Crystal	Symmetry	Functional	Result
ZrTiMo	Imma	r²SCAN	DOS at EF 1.14 per eV per atom
HgNp2I6	P-31m	r2SCAN+rVV10	hole eff. mass (ab plane) 0.89 mₑ; hole effective mass along c 0.82 mₑ
Sc6GaTe3S2	C2/m	r²SCAN	ε2^inter(3 eV) 7.5; ε2^inter(5 eV) 7.2
YPt3Al9	R32	r²SCAN	ε2^inter(0.5 eV) 18; ε2^inter(0.75 eV) 15; ε2^inter(1 eV) 11; ε2^inter(1.25 eV) 12; ε2^inter(1.5 eV) 14; ε2^inter(2 eV) 20
La2SbTe	R-3m	r2SCAN+rVV10	⟨q_Bader⟩(La) 1.55 e; ⟨q_Bader⟩(Sb) -1.71 e; ⟨q_Bader⟩(Te) -1.40 e
Rb4CdSi2O7	P-1	HSE06	calculated bandgap energy 3.9 eV
C28H24CoN18	P-1	r2SCAN+rVV10	dNN(C–H) 1.08 angstrom; dNN(C–N) 1.17 angstrom; C–C nearest-neighbor distance 1.39 angstrom; dNN(Co–N) 2.08 angstrom
YCuHfS4	Imma	r²SCAN	E_above_hull 10 meV/atom; atomization energy per atom 5.42 eV atom⁻¹; density 5.06 g/cm³; E_form (SOC) -1.679 eV atom⁻¹
ZrTaCo	Fddd	r²SCAN	Zr 4d contribution to N(EF) in states per eV per Zr atom 0.77; Ta 5d contribution to N(EF) in states per eV per Ta atom 0.67; Co 3d contribution to N(EF) in states per eV per Co atom 0.56
BaCu(SeO3)2	P21/c	HSE06	calculated Eg (direct) 3.89 eV
HgPuH2Cl8	P-1	r2SCAN+rVV10	hole effective mass mh* at 16° to the [10−1] axis 5.0 mₑ; hole effective mass mh* at 6° to the [1−11] axis 9.9 mₑ; hole effective mass mh* at 20° to the [111] axis 12 mₑ
Ag4ZnGa	Pnma	r²SCAN	calculated bandgap energy 0.0 eV
C14H12N2O3	Cc	r2SCAN+rVV10	⟨V_Bader⟩(C) 9.6 Å3; ⟨V_Bader⟩(H) 5.8 Å3; ⟨V_Bader⟩(O) 16.1 Å3; ⟨V_Bader⟩(N) 14.0 Å3
ScZn2Ga	Cmcm	r²SCAN	bulk resistivity times mean free path along the axis where the product is largest 37.1 ×10⁻¹⁶ Ω m²
C6H12N2O5	C2/c	r2SCAN+rVV10	calculated bandgap energy 5.9 eV
Rb3MgBr5	I4/mcm	r2SCAN+rVV10	hole eff. mass (ab plane) 3.7 mₑ; hole effective mass along c 2.9 mₑ
Pt2AuIn4	R-3m	r²SCAN	absorption cross section per particle volume (C_abs/V) for a small sphere immersed in water, 400 to 700 nm 20 μm²/μm³; absorption cross section per particle volume (C_abs/V) for a small sphere immersed in water, 700 to 1350 nm 4.1 μm²/μm³
Cs2KPd3F12	C2	r2SCAN shifted to the HSE06 gap	RI at 589 nm (vibration direction 24° from a) 1.75; n(589 nm) at 57° from c 2.18; refractive index along the b axis at 589 nm 2.33
K2Ac2Ti3O10	I4/mmm	r2SCAN shifted to the HSE06 gap	ordinary refractive index at 589 nm 2.12; refractive index n in the crystallographic c direction at λ = 589 nm 2.16
Sc2CrRu5B2	P4/mbm	r²SCAN	absorption cross section per particle volume (C_abs/V) for a small sphere immersed in water, 400 to 700 nm 11 μm²/μm³; absorption cross section per particle volume (C_abs/V) for a small sphere immersed in water, 700 to 1350 nm 3.3 μm²/μm³
La4AuGeO	Cmcm	r²SCAN	unscreened plasma energy of the conduction electrons 1.86 eV; minimum principal-axis bare plasma energy ħω_p,min 1.78 eV; lowest-energy plasmon 12.02 eV; plasmonic quality factor −ε1/ε2 at 633 nm 0.16; solar absorptance of an opaque sample 48 %; daylight transmittance of a 10 nm film 36 %
Sc2Zn2Ga3	Cmcm	r²SCAN	main component Vzz of the EFG tensor at Zn -2.72 ×10²¹ V/m²; EFG asymmetry parameter η at the Zn site 0.56; magnitude of the Zn quadrupole coupling constant 8.03 MHz; position of the highest-frequency peak in the zinc NQR spectrum 2.28 MHz
CaSiAs2	C2/c	r²SCAN	dNN(Si–As) 2.33 angstrom; dNN(Ca–As) 2.95 angstrom
polar orthorhombic zirconium dioxide	-	r²SCAN	splitting of the top two valence bands 0.07 eV
TiTa2Ru5B2	P4/mbm	r²SCAN	magnitude of the Ta quadrupole coupling constant 590 MHz; position of the highest-frequency peak in the tantalum NQR spectrum 120 MHz; main component Vzz of the EFG tensor at B -0.14 ×10²¹ V/m²; EFG asymmetry parameter η at the B site 0.90; magnitude of the B quadrupole coupling constant 0.133 MHz; position of the highest-frequency peak in the boron NQR spectrum 0.075 MHz
La3IrIn5	P-62m	r²SCAN	reflectance at a wavelength of 450 nm 53 %; reflectance at a wavelength of 550 nm 52 %; reflectance at a wavelength of 633 nm 52 %; reflectance at a wavelength of 650 nm 51 %
C24H24MnN6O10	P-1	r2SCAN+rVV10	saturation magnetisation μ_0M_s 0.097 T
CuNiInF6	P-31c	r2SCAN+U	magnitude of the Ni quadrupole coupling constant 0.604 MHz; position of the highest-frequency peak in the nickel NQR spectrum 0.302 MHz; main component Vzz of the EFG tensor at In 6.58 ×10²¹ V/m²; EFG asymmetry parameter η at the In site 0.00; magnitude of the In quadrupole coupling constant 123 MHz; position of the highest-frequency peak in the indium NQR spectrum 20.5 MHz
Ti4V2Al3C3	C2/c	r²SCAN	per-atom electron population of the occupied Ti(3d) states 2.9; EF-referenced center of mass of the occupied Ti 3d partial DOS -2.36 eV; per-atom electron population of the occupied V(3d) states 3.8; EF-referenced center of mass of the occupied V 3d partial DOS -2.35 eV; per-atom electron population of the occupied Al(3p) states 2.3; EF-referenced center of mass of the occupied Al 3p partial DOS -2.85 eV
Cu8Zn2Al	C2/m	r²SCAN	formation enthalpy -0.1 eV atom⁻¹
ScZr2FeCu2Al3	Amm2	r²SCAN	per-atom electron population of the occupied Cu(3d) states 9.6; EF-referenced center of mass of the occupied Cu 3d partial DOS -3.53 eV; per-atom electron population of the occupied Al(3p) states 2.5; EF-referenced center of mass of the occupied Al 3p partial DOS -2.89 eV
NaCa2VF8	Cmmm	r2SCAN+U	E_above_hull 51 meV/atom; density 2.93 g/cm³